Calculated properties

At the r²SCAN molecular dynamics level, one impact of a neutral 5 eV H atom on freestanding monolayer h-BN (polar angle 0°, impact parameter 0.71 Å relative to the outermost B and 0.73 Å relative to the outermost N, 0 K, depth referenced to the highest host atom (negative above)) (remark: one trajectory, not a mean) shows a depth of the incident particle at 14.2 fs of -1.62 Å, a depth of the incident particle at 16.7 fs of -2.24 Å and a depth of the incident particle at 19.1 fs of -2.86 Å. At the r²SCAN molecular dynamics level, one impact of a neutral 25 eV Ar atom on Si(100)(2×1)-H, one H per dimer atom, with F substituted for H at 6.8 nm⁻² (normal incidence, aimed 0.1 Å from the highest Si atom, on a line passing 0.59 Å from an F 1.5 Å above the top and 0.10 Å from an Si at the top, slab at 0 K, depths below the host's highest atom, negative above it) (remark: one trajectory, not a mean) shows a depth of the incident particle at 42.3 fs of -1.65 Å, a depth of the incident particle at 61.7 fs of -1.13 Å, a depth of the incident particle at 101.8 fs of -0.96 Å, a depth of the incident particle at 141.9 fs of -1.31 Å, a depth of the incident particle at 210.9 fs of -2.53 Å and a depth of the incident particle at 243.9 fs of -3.17 Å. At the r²SCAN molecular dynamics level, one impact of a neutral 25 eV Ar atom on hydroxylated monoclinic HfO2(001), with 7.6 bridging OH per nm², after adding 7.6 HF per nm² (θ = 0° from the surface normal, impact parameter b = 1.80 Å (H, height 0.1 Å) and 0.96 Å (F, depth 0.9 Å), T_slab = 0 K, depth = 0 at the topmost host atom, negative above) (remark: one trajectory, not a mean) shows a depth of the incident particle at 39.6 fs of 0.66 Å, a depth of the incident particle at 59.1 fs of 1.15 Å, a depth of the incident particle at 130.5 fs of 0.46 Å, a depth of the incident particle at 189.2 fs of -0.75 Å, a depth of the incident particle at 214.9 fs of -1.35 Å and a depth of the incident particle at 263.4 fs of -2.56 Å. At the r²SCAN molecular dynamics level, one impact of a neutral 25 eV Ar atom on reconstructed, unterminated β-Si₃N₄(0001) slab (perpendicular impact on a slab at 0 K, lateral offsets of 1.78 Å from N lying 0.8 Å below the uppermost host atom and 0.46 Å from Si lying 1.9 Å below it, depth negative above that atom) (remark: one trajectory, not a mean) shows a depth of the incident particle at 1.2 fs of -2.12 Å, a depth of the incident particle at 7.1 fs of -1.47 Å, a depth of the incident particle at 13.1 fs of -0.82 Å, a depth of the incident particle at 19.2 fs of -0.18 Å, a depth of the incident particle at 26.4 fs of 0.45 Å and a depth of the incident particle at 28.3 fs of 0.56 Å. At the r²SCAN molecular dynamics level, one impact of a neutral 50 eV Ar atom on clean W(110) surface (75° off-normal incidence, aimed along a line 1.79 Å from one top-layer W atom and 1.24 Å from another, substrate temperature 0 K, depths relative to the highest substrate atom, negative above it) (remark: one trajectory, not a mean) shows a depth of the incident particle at 25.9 fs of -3.27 Å, a depth of the incident particle at 30.1 fs of -3.11 Å, a depth of the incident particle at 64 fs of -1.96 Å, a depth of the incident particle at 94 fs of -2.15 Å, a depth of the incident particle at 127.9 fs of -3.17 Å and a depth of the incident particle at 161.6 fs of -4.32 Å. At the r²SCAN molecular dynamics level, one impact of a neutral 50 eV Ar atom on α-quartz SiO₂(0001) (9.7 geminal silanols per nm²) with 9.7 OH per nm² replaced by F (normal incidence, aimed 0.1 Å from the highest Si atom, on a line passing 0.91 Å from an F 1.3 Å above the top and 0.10 Å from an Si at the top, slab at 0 K, depths below the host's highest atom, negative above it) (remark: one trajectory, not a mean) shows a depth of the incident particle at 0.8 fs of -4.43 Å, a depth of the incident particle at 5 fs of -3.78 Å, a depth of the incident particle at 9.2 fs of -3.13 Å, a depth of the incident particle at 13.4 fs of -2.51 Å, a depth of the incident particle at 19 fs of -1.83 Å and a depth of the incident particle at 24.9 fs of -1.31 Å.